First-principles data

Within r2SCAN, La2Pt4ZnSi3 [P-4m2] is found to have a γ_min for Γ-point modes with ω > 50 cm⁻¹ of 1.49, a Grüneisen parameter γ of the highest Γ-point mode of 2.03, a slope of wavenumber versus pressure for the highest mode at the Brillouin zone centre of 4.90 cm⁻¹ per GPa, an ω_max(Γ) without LO-TO splitting of 352 cm^-1, a pressure slope dν/dP of the highest-wavenumber Raman band of 4.90 cm⁻¹ per GPa and a bulk modulus from hydrostatic compression of 146 GPa.
trigonal AsMnO₆Pt [#163] was studied in r2SCAN, where its total magnetic moment per atom equals 0.4 Bohr magnetons per atom.
Within r²SCAN+rVV10, YBiSn2O7 [Imma] is found to have a rigidity modulus of 92 GPa and an elastic modulus of 236 GPa.
The (110) surface of Ni3RhAl4 [P4/mmm] (no spin) was studied in r2SCAN, where its specific surface energy equals 1.8 J/m².
Sc6SbSe5 [C2/m] was studied in r2SCAN, where its atomic volume equals 21 A^3/atom.
Within r²SCAN+DMFT at 600 K with a fixed double counting, paramagnetic, from the conductivity under 0.5 eV, hexagonal Fe₆Ge₆Zr [#191] is found to have a DMFT plasma energy from the partial conductivity sum rule with a cutoff of 0.5 eV of 3.92 eV.
Within r2SCAN, the (111) surface plane of tetragonal AsHf₄Ni [#97] (spin-restricted) is found to have a work function φ of 3.8 eV.
Within Boltzmann equation in r²SCAN, hexagonal GaO₃Sc [#185] is found to have a r2SCAN BTE coherent share of κ_lat at 300 K of 6.24 %, a highest-to-lowest directional ratio of lattice thermal conductivity κ_l at 300 K obtained by solving the BTE with r2SCAN force constants of 1.04, a smallest principal value of the lattice thermal conductivity tensor at 300 K calculated with the r²SCAN functional of 12.8 W m⁻¹ K⁻¹, a mean ratio of phonon line width to phonon frequency at 300 K (DFT-BTE, r2SCAN) of 1.74 % and an average κ_L at 300 K (BTE, r2SCAN) of 13.03 W m⁻¹ K⁻¹.
Within LDA, rhombohedral Bi₄S₂Se [#166] is found to have an incompressibility of 50 GPa.
cubic CaMo₂O₄ [#227] was studied in r²SCAN+U with the gap of HSE06, with independent particles, where its thin-film extinction coefficient (k) at λ = 248 nm equals 0.33 and its real part of the film's complex refractive index at 248 nm equals 2.38.
Within HSE06, hedenbergite (CaFeO₆Si₂) is found to have a computed VBM–CBM gap of 3.6 eV.
Within r2SCAN, tetragonal AlFeMg₂O₃P [#129] is found to have a total magnetic moment per atom of 0.0 Bohr magnetons per atom.